First-principles data

We ran DFT (r2SCAN) on the (02-21) surface plane of Ta2Mn3Ir intermetallic in #166 and found that its surface energy per unit area is 2.43 J/m².

We ran DFT (r2SCAN) on Th3Ru intermetallic in #63 and found that its ΔH_f is -0.33 eV atom⁻¹.

When Au3Sn4 intermetallic in #166 is calculated with r2SCAN+rVV10, the net magnetization is 0.00 μB/atom.

When CoPdGe2 (cobalt palladium germanide) in #26 is calculated with DFT (r2SCAN), the maximum on-site magnetic moment is 0.66 μ_B, the saturation magnetisation μ_0M_s is 0.00 T, the absolute value of the spin polarization at E_F is 0.00 % and the energy gain of the FM state over the most stable alternative spin configuration is -9 meV per magnetic atom.

When a neutral tellurium vacancy in ordered Cd0.25Zn0.75Te in #215 is calculated with r2SCAN+rVV10, the ΔM_tot per vacancy is 0.00 μ_B.

When CoBe16Sn7Ge8As32 in #81 is calculated with DFT (r2SCAN), the cell volume per atom is 20.7 Å³/atom.

When TaVO4 in I41md is calculated with r2SCAN+U, the ΔH_f is -2.96 eV atom⁻¹.

When the (21-30) surface of WC-type VN in P-6m2 is calculated with DFT-PBEsol, the surface energy per unit area is 3.70 J/m².

We ran DFT (r2SCAN) on CdZn2S3 (cadmium zinc sulfide) in #9 and found that its density ρ is 4.41 g/cm3, its signed distance to the hull of all other phases (positive above) is 10 meV per atom and its E_coh is 3.05 eV atom⁻¹.

We ran r2SCAN+U on O3-Na3Ni2SbO6 and found that its cell volume per atom is 10.8 Å³/atom.

When a (100)-oriented orthorhombic Ag3Sn surface is calculated with DFT (r2SCAN), the surface energy per unit area is 0.71 J/m².

When hexagonal YPdAl is calculated with DFT (r2SCAN), the cell volume per atom is 19.9 Å³/atom.

We ran DFT (r2SCAN) on a (01-15)-oriented L11 PdPt surface in #166 and found that its surface energy per unit area is 1.88 J/m².

When a neutral iron vacancy in Fe2Pt intermetallic in #139 is calculated with DFT (r2SCAN), the ΔM_tot per vacancy is -2.4 μ_B.

We ran RPBE on the (100) surface plane of PtSnTe (platinum tin telluride) in #29 (slab: large) and found that its *OH adsorption energy ΔE from RPBE is -0.05 eV, its *OOH adsorption energy ΔE from RPBE is 3.37 eV and its DFT-RPBE adsorption energy of OH relative to that of OOH is -3.417 eV.

When a neutral cadmium vacancy in perovskite cadmium metastannate is calculated with DFT (r2SCAN), the ΔM_tot per vacancy is 2 μ_B.